First-principles data

r2SCAN meta-GGA run on ferroelectric orthorhombic zirconium dioxide, (110) slab, 7.3 Å film finished: surface formation energy = 1.57 J m-2 [lab value: ZrO2 (amorphous): mean surface energy 0.7 J/m² (surface enthalpy, derived from experimental data)]
MACE-MPA-0 (machine-learned potential) run on InSn2 (I4/mmm), (001) slab, 7.4 Å film finished: surface formation energy = 0.42 J m-2
GGA-PBEsol run on Ba2PdSn6 (P-3m1), (10-10) surface, 11.9 Å film finished: surface formation energy = 0.43 J m-2
MACE-MPA-0 (machine-learned potential) run on ScZr5Rh6 (Cmmm), (010) slab, 6.9 Å film finished: surface formation energy = 1.44 J m-2
WC run on La2Au (Pnma), (001) surface, 18.8 Å film (remark: doubtful: it includes the strain energy of another functional's geometry) finished: surface formation energy = 1.08 J m-2
SevenNet-l3i5 (machine-learned potential) run on BaPtAuBiSb (P21/m), (010) slab, 9.6 Å film finished: surface formation energy = 0.36 J m-2
SevenNet-l3i5 (machine-learned potential) run on C11b molybdenum digermanide, (100) slab, 4.9 Å film finished: surface formation energy = 1.20 J m-2
HSE06 hybrid DFT run on Hf2Pd3Ag (P4mm), (110) slab, 9.7 Å film (remark: doubtful: it includes the strain energy of another functional's geometry) finished: surface formation energy = 1.63 J m-2